hexagonal zirconium monoxide (sheared by +5.4% between the [0001] and [1-100] axes) was studied in BEEF-vdW, where its calculated VBM–CBM gap equals 0.00 eV.
MgBaTe2 (space group R-3m, rhombohedral) was studied in r²SCAN0, where its calculated VBM–CBM gap equals 2.95 eV.
Within HSE, In2CuAgTe4 (space group I-4, tetragonal) (under 3 GPa pressure) is found to have a calculated VBM–CBM gap of 1.15 eV.
Within DD-r²SCANH, LiO2Cl (space group Cmcm, orthorhombic) (under 3 GPa pressure) is found to have a calculated VBM–CBM gap of 6.57 eV.
Ta2NaKO6 (space group Fm-3m, cubic) was studied in HSE, where its calculated VBM–CBM gap equals 3.61 eV.
SnZrTi2S8 (space group Cm, monoclinic) was studied in HSE06+D3(BJ) (remark: doubtful), where its calculated VBM–CBM gap equals 0.67 eV.
Within AM05, TaScN2O (space group Pmc2_1, orthorhombic) (lattice parameters set to YTaN2O values) is found to have a calculated VBM–CBM gap of 1.07 eV.
Within HSE, In3Ti4 (space group P6/mmm, hexagonal) is found to have a calculated VBM–CBM gap of 0.00 eV.
TlCaSeBr (space group R3m, rhombohedral) was studied in HISS, where its calculated VBM–CBM gap equals 3.12 eV.
Within HSE, TiVCN (space group R3m, rhombohedral) (under 5 GPa pressure) is found to have a calculated VBM–CBM gap of 0.00 eV.
Within HSE, Hg3STeSe (space group Cc, monoclinic) is found to have a calculated VBM–CBM gap of 0.00 eV.
Within GGA-PBEsol, Rh4YP3 (space group P4/mmm, tetragonal) is found to have a calculated VBM–CBM gap of 0.00 eV.